First-principles data

HSEsol run on La4Ti2Zn2BiAs3O4 [Fmm2, No. 42] (remark: doubtful: it includes the strain energy of another functional's geometry) finished: energy of mixing ΔE_mix (reference states: La2TiZnAs2O2 and La2TiZnBi2O2, both in space group P-4m2) = 7.501 meV atom⁻¹